First-principles data

crystal & space group & case & method & remark & net spin moment [μ_B/atom] & measured \\
\hline
(110) VNi$_8$ surface & I4/mmm & 10.4 Å film & r2SCAN & - & 0.31 & - \\
(11$\bar{2}$0) RhCo$_3$Pt surface & R3m & 5.2 Å film & r2SCAN & - & 1.47 & - \\
(100) Cu$_2$Ge$_3$O$_8$ surface & C2/m & 9.6 Å film & HISS & not the ground state & 0.15 & - \\
(100) KNaGdTaO$_5$ surface & P4/nmm & 8.5 Å film & r2SCAN & - & 0.78 & - \\
MnFeGe & Pmmn & (010) surface, 7.5 Å film & HSE06 & - & 2.26 & - \\
ErTiSi & P4/nmm & - & r2SCAN & - & 1.16 & - \\
(111) Rb$_2$MnI$_6$ surface & Fm$\bar{3}$m & 19.2 Å film & HSE06 & - & 0.33 & - \\
(100) Fe$_2$Co$_3$Ni$_4$ surface & C2/m & 10.0 Å film & TM & - & 1.53 & - \\
(10$\bar{1}$0) Fe$_2$Mo surface & P6$_3$/mmc & 4.0 Å film & r2SCAN & - & 1.98 & - \\
(100) Fe$_3$N$_2$ surface & Pnma & 8.5 Å film & HISS & - & 1.58 & - \\
FeCo$_4$ & I4/m & - & WC & - & 1.94 & Fe0.2Co0.8 (alloy): saturation moment per atom = 1.95 μB \\
UAs & Fm-3m & - & r2SCAN & - & 1.36 & - \\